WMoO6 [Pmn21], sheet, 2 layers / rev-vdW-DF2 / cleavage energy: 0.30 J/m2
NiAs-type NiSe / LDA / density of states within about 0.4 eV of the Fermi level: 0.711 states/eV per atom
hexagonal WZrN₂ [P6̄] / PBE / density of states within about 0.4 eV of the Fermi level: 0.141 states/eV per atom
cubic RuTiTe(110) [F4̄3m], thickness t = 10.7 Å / WC / electron affinity: 3.83 eV
monoclinic Bi₃SbTe₆ [Cm], two-dimensional structure, thickness of 2 layers / PBE+D4 / calculated band gap: 0.53 eV
rhombohedral MgS₂(112̄0) [R3̄m], thickness t = 21.9 Å / PBE / surface energy: 0.56 J/m2
triclinic In₄AsPO₁₀ [P1] / MACE-MPA-0 (machine-learned potential) / transverse speed of sound in a polycrystal: 2.764 km/s / elastic Debye temperature: 384.9 K
tetragonal Ba₂F₂ICl [P4mm] / PBE (remark: doubtful: it includes the strain energy of another functional's geometry) / energy of mixing from BaFI and BaFCl in the P4/nmm structure: 14.00 meV/atom
rhombohedral InBiSe₃ [R3m], two-dimensional structure, 1-layer / PBEsol+D3(BJ) (remark: doubtful) / electron affinity: 5.04 eV
orthorhombic WMo₃Si₈ [Immm] / PBEsol / formation energy: -0.57 eV/atom
cubic SnHf(001) [P2₁3], thickness t = 8.4 Å / PBE / work function: 3.94 eV
romarchite (SnO), neutral native Sn interstitial, simulation box of 32 atoms / PBEsol / density of states within about 0.4 eV of the Fermi level: 0.163 states/eV per atom